Calculated properties

- monoclinic NbWSi₄ (C2/m, monoclinic), +0.75% axial strain in the [010] direction: PET-OMAD-S (machine-learned potential) E_strained − E_unstrained 0.646 meV atom⁻¹, uniaxial normal stress (compression negative) 1.938 GPa
- cubic In₄Si₃O₁₂ (I4̄3d, cubic): LDA electron effective mass m* 0.29 m₀
- orthorhombic AuSn₈Sb (C222, orthorhombic), -0.8% isotropic strain within the (001) plane: r2SCAN average volume per atom 27.4 Å³/atom
- orthorhombic CoCu₃ (Pmmm, orthorhombic): r2SCAN average DOS within approximately ±0.2 eV of the Fermi level 0.488 states/eV per atom, ⟨vF⟩ 4.756 10⁵ m/s, spin polarisation of the electronic states near the Fermi level -43.67 %, highest spin magnetic moment among all atomic sites 1.877 μB